compound & symmetry & system & theory & calculated Eg [eV] & measured \\
\hline
In5GaP2As4 & P4mm & at 4.5 GPa & MS0 & 0.0 & - \\
Bi2SrS4 & R-3m & R-3m-ordered, unlike-pair fraction 20% & LDA & 0.0 & - \\
BaRbCl3 & R-3 & lattice parameters set to RbPbCl3 values & GW (G0W0@r²SCAN) & 8.2 & - \\
Cu9Ni & Cm & - & r²SCAN & 0.0 & Cu0.9Ni0.1 (alloy): band gap 0 eV (metallic, no gap) \\
Ru4WTi5 & P4/mmm & P = 8 GPa & PBEsol+DMFT & 0.0 & - \\
Ag6Si2O7 & P2/c & -1.5% uniaxial strain along [010] & PBEsol & 0.2 & - \\
InBi4Se7 & P-3m1 & - & HSE06+D3(BJ) & 0.0 & - \\
Ni6Mn & C2/m & lattice parameters set to MnFe6 values & HSE06 & 0.0 & - \\